{"formula": "α-Al2O3", "sg": "R-3c", "case": "Cl on O's site next to Cl on O's site, charge +2, atom: Cl with 3 Al at 2.11 to 2.29 Å, 1 Cl at 2.65 Å and 4 O at 2.67 to 2.72 Å, part of the defect", "xc": "DFT (r2SCAN)", "ground-state q_Bader(Cl) [e]": -0.86}
{"formula": "Ru(0001) slab with an ordered (2×2) overlayer of O adatoms in threefold hcp positions (¼ monolayer)", "case": "Cl atom (in C3H7ClSi; bonded to Si, and to Ru of the surface) of reacted Si(nPr)Cl3 (split into C3H7ClSi (on O and Ru) and 2 × Cl (on Ru)), coverage 0.99 per nm²", "xc": "r2SCAN on r2SCAN+rVV10 geometries", "remark": "other products may be lower", "Bader atomic charge q(Cl) in the electronic ground state [e]": -0.66, "Bader charge of Cl with the core hole (hole charge included) [e]": -0.06, "Bader electrons gained by the adsorbate upon core-hole creation (overestimates the charge transfer)": 0.65}
{"formula": "SiO₂ (amorphous, dried, strained and exposed Si, free OH: 1.4/nm²)", "case": "Cl atom (bonded to Ta; one of 5 alike) of intact adsorbed TaCl5, coverage 0.69 per nm²", "xc": "r2SCAN on r2SCAN+rVV10 geometries", "remark": "one small patch, and a learned potential made the glass; the surface is metastable, as it has a lower form; at best metastable, as a reacted form is lower; a bond of the surface opens", "Bader atomic charge q(Cl) in the electronic ground state [e]": -0.53, "Bader charge of Cl with the core hole (hole charge included) [e]": 0.10, "Bader electrons gained by the adsorbate upon core-hole creation (overestimates the charge transfer)": 0.15, "peak-to-peak variation of the initial-state chlorine 2p3/2 shift among like atoms [eV]": 0.18}
{"formula": "hydroxylated monoclinic HfO₂(-111) surface (2.3 terminal OH/nm², 2.3 bridging OH/nm²)", "case": "Cl atom (bonded to Mo, and to Hf of the surface; Cl-Mo 2.46 Å, Cl-surface Hf 2.72 Å) of intact adsorbed MoOCl4, coverage 0.76 per nm²", "xc": "r2SCAN on r2SCAN+rVV10 geometries", "remark": "partly dissociated, with a bond stretched by over 18%; a bond of the surface opens", "Bader atomic charge q(Cl) in the electronic ground state [e]": -0.57, "Bader charge of Cl with the core hole (hole charge included) [e]": 0.04, "Bader electrons gained by the adsorbate upon core-hole creation (overestimates the charge transfer)": 0.20}
{"formula": "pristine (010) facet of Pnma NiSi (smallest lattice constant b)", "case": "Cl atom (bonded to Mo, and to Si of the surface; one of 2 alike) of intact adsorbed MoOCl4, coverage 0.89 per nm²", "xc": "r2SCAN on r2SCAN+rVV10 geometries", "remark": "the thin slab distorts; the surface is metastable, as it has a lower form; at best metastable, as a reacted form is lower", "Bader atomic charge q(Cl) in the electronic ground state [e]": -0.70, "Bader charge of Cl with the core hole (hole charge included) [e]": -0.07, "Bader electrons gained by the adsorbate upon core-hole creation (overestimates the charge transfer)": 0.57, "peak-to-peak variation of the initial-state chlorine 2p3/2 shift among like atoms [eV]": 0.17}
{"formula": "bare Si(100) p(2×2) surface with tilted dimers", "case": "Cl atom (in CH3Cl2Si; bonded to Si; one of 2 alike) of reacted SiMeCl3 (split into CH3Cl2Si (on Si) and Cl (on Si)), coverage 0.85 per nm²", "xc": "r2SCAN on r2SCAN+rVV10 geometries", "remark": "other products may be lower", "Bader atomic charge q(Cl) in the electronic ground state [e]": -0.75, "Bader charge of Cl with the core hole (hole charge included) [e]": 0.00, "Bader electrons gained by the adsorbate upon core-hole creation (overestimates the charge transfer)": 0.40, "peak-to-peak variation of the initial-state chlorine 2p3/2 shift among like atoms [eV]": 0.05}
{"formula": "bare (110)-oriented molybdenum surface", "case": "Cl atom (in Cl3Ti; bonded to Ti, and to 2 Mo of the surface; Cl-Ti 2.46 Å, Cl-surface Mo 2.56 to 2.87 Å) of the adsorbed product of the step TiCl4 → TiCl3* + Cl*, coverage 0.89 per nm²", "xc": "r2SCAN on r2SCAN+rVV10 geometries", "remark": "the product may have lower forms", "Bader atomic charge q(Cl) in the electronic ground state [e]": -0.68, "Bader charge of Cl with the core hole (hole charge included) [e]": -0.11, "Bader electrons gained by the adsorbate upon core-hole creation (overestimates the charge transfer)": 0.59}
{"formula": "bare (111)-oriented rhodium surface", "case": "Cl atom (bonded to 3 Rh of the surface) of adsorbed atomic Cl, coverage 1.01 per nm²", "xc": "r2SCAN on r2SCAN+rVV10 geometries", "Bader atomic charge q(Cl) in the electronic ground state [e]": -0.40, "Bader charge of Cl with the core hole (hole charge included) [e]": -0.01, "Bader electrons gained by the adsorbate upon core-hole creation (overestimates the charge transfer)": 0.61}
{"formula": "bare RuAl(110) surface", "case": "Cl atom (bonded to Sn) of intact adsorbed SnCl4, coverage 1.00 per nm²", "xc": "r2SCAN on r2SCAN+rVV10 geometries", "remark": "partly dissociated, with a bond stretched by over 18%; at best metastable, as a reacted form is lower; a charge-transfer final state, so the main line may lie higher", "Bader charge of Cl with the core hole (hole charge included) [e]": 0.05, "Bader electrons gained by the adsorbate upon core-hole creation (overestimates the charge transfer)": 0.73}